Calculated properties

| compound | symmetry | case | method | remark | surface energy referenced to the bulk and molecular H<sub>2</sub> [J m-2] |
|---|---|---|---|---|---|
| Sn<sub>3</sub>Ge<sub>2</sub>Si | P3m1, no. 156 | (11-20) surface, H-terminated 4.3 Å slab | DFT-PBEsol | - | 0.266 |
| SiSn | P3m1, no. 156 | (11-20) surface, H-terminated 8.5 Å slab | DFT-r2SCAN | doubtful: it includes the strain energy of another functional's geometry | 0.299 |
| R8 Ge | R-3, no. 148 | (10-10) surface, H-terminated 6.4 Å slab | PET-OMat-S (machine-learned potential) | - | 0.286 |
| Sn<sub>2</sub>SiGe<sub>3</sub> | P3m1, no. 156 | (11-20) surface, H-terminated 6.3 Å slab | DFT-PBEsol | - | 0.338 |
| SiGe | Ama2, no. 40 | (100) surface, H-terminated 9.8 Å slab | SCAN | doubtful: it includes the strain energy of another functional's geometry | 0.232 |
| 4H-SiC | P6<sub>3</sub>mc, no. 186 | (10-10) surface, H-terminated 8.0 Å slab | DFT-PBE | - | -0.068 |
| Si-I | - | (110) surface, H-terminated 3.8 Å slab | DFT (LDA) | - | 0.032 |
| SnGe | Pmma | (001) surface, 6.2 Å film, hydrogen-capped | DFT (LDA) | - | 0.514 |
| diamond (C) | - | (111) surface, H-terminated 14.4 Å slab | DFT-PBEsol | - | -0.926 |
| Si<sub>2</sub>GeSn | P3m1, no. 156 | (11-20) surface, H-terminated 8.1 Å slab | DFT (LDA) | doubtful: it includes the strain energy of another functional's geometry | 0.070 |
| GeSi3 | Fmm2 | (100) surface, 7.8 Å film, hydrogen-capped | DFT-PBE | doubtful: it includes the strain energy of another functional's geometry | 0.206 |
| Ge<sub>3</sub>Sn | P3m1, no. 156 | (11-20) surface, H-terminated 8.3 Å slab | PET-OMat-S (machine-learned potential) | - | 0.260 |
| SiGeC<sub>2</sub> | P-4m2, no. 115 | (100) surface, H-terminated 11.0 Å slab | SCAN | doubtful: it includes the strain energy of another functional's geometry | -0.236 |
| SnSiGe<sub>2</sub> | R3m, no. 160 | (11-20) surface, H-terminated 6.3 Å slab | rev-vdW-DF2 | doubtful: it includes the strain energy of another functional's geometry | 0.408 |
| alpha-Sn | Fd-3m | (110) surface, 7.0 Å film, hydrogen-capped | MACE-MPA-0 (machine-learned potential) | - | 0.357 |
| Si3Ge2Sn | P3m1 | (11-20) surface, 8.1 Å film, hydrogen-capped | MACE-MPA-0 (machine-learned potential) | - | 0.122 |
| tin silicide (SnSi<sub>2</sub>) | Imma, no. 74 | (110) surface, H-terminated 9.7 Å slab | PET-OMAD-S (machine-learned potential) | - | 0.180 |
| Ge<sub>3</sub>Si | R3m, no. 160 | (11-20) surface, H-terminated 9.9 Å slab | MS2 | doubtful: it includes the strain energy of another functional's geometry | 0.218 |
| zinc blende SnC | F-43m, no. 216 | (110) surface, H-terminated 3.6 Å slab | PET-MAD-S 1.6 (machine-learned potential) | - | -0.115 |
| GeSi<sub>2</sub> | C2/c, no. 15 | (001) surface, H-terminated 12.9 Å slab | BLYP | doubtful: it includes the strain energy of another functional's geometry | 0.053 |
| SnSi3 | P2/m | (100) surface, 22.8 Å film, hydrogen-capped | SevenNet-l3i5 (machine-learned potential) | - | 0.194 |
| SnGeSi | C2/m, no. 12 | (110) surface, H-terminated 7.9 Å slab | DFT-PBEsol | - | 0.435 |
| Si5C | I-4m2 | (100) surface, 7.1 Å film, hydrogen-capped | DFT-PBEsol | - | -0.300 |
| SnSi<sub>2</sub>Ge<sub>3</sub> | I-4m2, no. 119 | (100) surface, H-terminated 6.1 Å slab | optB86b-vdW | doubtful: it includes the strain energy of another functional's geometry | 0.444 |